Formula; Symmetry; Theory; Result
Y2Pd14B5; I4_1/amd, tetragonal; r2SCAN; "unscreened free-electron (Drude) plasma energy 2.60 eV; smallest principal Drude plasma energy ħω_p 1.83 eV; plasmonic quality factor −ε_1/ε_2 at 633 nm 0.07; solar absorptance of an opaque sample 42 %; fraction of daylight transmitted by a 10-nm-thick film 24 %; hyperbolic bandwidth 0.00 eV"
La2AuC2; C2/c, monoclinic; r2SCAN; "unscreened free-electron (Drude) plasma energy 2.37 eV; smallest principal Drude plasma energy ħω_p 1.77 eV; lowest volume plasmon energy E_p 12.43 eV; plasmonic quality factor −ε_1/ε_2 at 633 nm 0.21; solar absorptance of an opaque sample 53 %; fraction of daylight transmitted by a 10-nm-thick film 51 %"
CuPd4Se8; F-43m, cubic; r2SCAN; "unscreened free-electron (Drude) plasma energy 2.59 eV; lowest volume plasmon energy E_p 18.74 eV; solar absorptance of an opaque sample 48 %; fraction of daylight transmitted by a 10-nm-thick film 21 %; average interband ε₂ between 800 and 2500 nm 17"
SmMn2Si2; I4/mmm, tetragonal; r2SCAN; "unscreened free-electron (Drude) plasma energy 2.43 eV; smallest principal Drude plasma energy ħω_p 2.16 eV; lowest volume plasmon energy E_p 15.78 eV; solar absorptance of an opaque sample 52 %; fraction of daylight transmitted by a 10-nm-thick film 21 %; hyperbolic bandwidth 0.00 eV"
Ca2Ir5InSi2; P4/mbm, tetragonal; r2SCAN; "unscreened free-electron (Drude) plasma energy 3.73 eV; smallest principal Drude plasma energy ħω_p 2.77 eV; lowest volume plasmon energy E_p 18.21 eV; plasmonic quality factor −ε_1/ε_2 at 633 nm 0.10; solar absorptance of an opaque sample 42 %; fraction of daylight transmitted by a 10-nm-thick film 28 %"
MgPt6Sb; P4/mmm, tetragonal; r2SCAN; "unscreened free-electron (Drude) plasma energy 3.38 eV; lowest volume plasmon energy E_p 23.27 eV; solar absorptance of an opaque sample 41 %; fraction of daylight transmitted by a 10-nm-thick film 10 %; hyperbolic bandwidth 0.00 eV; average interband ε₂ between 800 and 2500 nm 28"
NiGa3; Pnma, orthorhombic; r2SCAN; "unscreened free-electron (Drude) plasma energy 5.80 eV; smallest principal Drude plasma energy ħω_p 5.48 eV; lowest volume plasmon energy E_p 14.93 eV; plasmonic quality factor −ε_1/ε_2 at 633 nm 0.18; solar absorptance of an opaque sample 34 %; fraction of daylight transmitted by a 10-nm-thick film 14 %"
C15 ZrMo2; -; r2SCAN; "unscreened free-electron (Drude) plasma energy 5.08 eV; lowest volume plasmon energy E_p 10.47 eV; solar absorptance of an opaque sample 36 %; fraction of daylight transmitted by a 10-nm-thick film 11 %; average interband ε₂ between 800 and 2500 nm 39"
La2MgAg4Ga3; P-4m2, tetragonal; r2SCAN; "unscreened free-electron (Drude) plasma energy 4.00 eV; smallest principal Drude plasma energy ħω_p 3.38 eV; lowest volume plasmon energy E_p 11.23 eV; plasmonic quality factor −ε_1/ε_2 at 633 nm 0.36; solar absorptance of an opaque sample 37 %; fraction of daylight transmitted by a 10-nm-thick film 35 %"
Pd5Cu5Au2; C2/m, monoclinic; r2SCAN; "unscreened free-electron (Drude) plasma energy 5.47 eV; smallest principal Drude plasma energy ħω_p 5.01 eV; plasmonic quality factor −ε_1/ε_2 at 633 nm 0.51; solar absorptance of an opaque sample 34 %; fraction of daylight transmitted by a 10-nm-thick film 28 %; hyperbolic bandwidth 0.00 eV"
MgAuZn; P-62m, hexagonal; r2SCAN; "unscreened free-electron (Drude) plasma energy 6.12 eV; smallest principal Drude plasma energy ħω_p 5.99 eV; lowest volume plasmon energy E_p 9.35 eV; plasmonic quality factor −ε_1/ε_2 at 633 nm 1.6; solar absorptance of an opaque sample 16 %; fraction of daylight transmitted by a 10-nm-thick film 22 %"
LaYIr; C2/m, monoclinic; r2SCAN; "unscreened free-electron (Drude) plasma energy 3.88 eV; smallest principal Drude plasma energy ħω_p 3.14 eV; lowest volume plasmon energy E_p 12.84 eV; solar absorptance of an opaque sample 48 %; fraction of daylight transmitted by a 10-nm-thick film 36 %; hyperbolic bandwidth 0.00 eV"
CaAgAu3; Cmcm; r2SCAN; "unscreened free-electron (Drude) plasma energy 4.65 eV; smallest principal Drude plasma energy ħω_p 4.46 eV; plasmonic quality factor −ε_1/ε_2 at 633 nm 0.89; solar absorptance of an opaque sample 34 %; fraction of daylight transmitted by a 10-nm-thick film 38 %; hyperbolic bandwidth 0.00 eV"
Ba4MgIn2; R-3m, rhombohedral; r2SCAN; "unscreened free-electron (Drude) plasma energy 1.90 eV; smallest principal Drude plasma energy ħω_p 1.77 eV; lowest volume plasmon energy E_p 8.47 eV; solar absorptance of an opaque sample 49 %; fraction of daylight transmitted by a 10-nm-thick film 31 %; hyperbolic bandwidth 0.00 eV"
SrIr2GaSi; P4/nmm; r2SCAN; "unscreened free-electron (Drude) plasma energy 4.01 eV; smallest principal Drude plasma energy ħω_p 3.72 eV; lowest volume plasmon energy E_p 16.68 eV; solar absorptance of an opaque sample 43 %; fraction of daylight transmitted by a 10-nm-thick film 25 %; hyperbolic bandwidth 0.00 eV"
La2Pt3InGa4; P-4m2; r2SCAN; "unscreened free-electron (Drude) plasma energy 4.24 eV; smallest principal Drude plasma energy ħω_p 2.58 eV; lowest volume plasmon energy E_p 13.55 eV; plasmonic quality factor −ε_1/ε_2 at 633 nm 0.23; solar absorptance of an opaque sample 41 %; fraction of daylight transmitted by a 10-nm-thick film 30 %"